First-principles data

PET-OMat-S (machine-learned potential) gives a neutral Pt interstitial in ZrPt5Zn4 [P4/mmm] (40-atom cell, from the pure elements) a formation energy of 4.1 eV. DFT (PBEsol) predicts that Sb substituting for Bi in NiBiTe [P3m1] (1 in 9) has a density of states within about 0.4 eV of the Fermi level of 0.471 states/eV per atom. PBEsol+DMFT predicts that cubic CrMnIrSi [F-43m, No. 216] has a calculated band gap of 0.0 eV. BLYP predicts that the (110) surface of Pt3Ag5 [P4/mmm] (9.9 Å film) has a work function of 4.3 eV.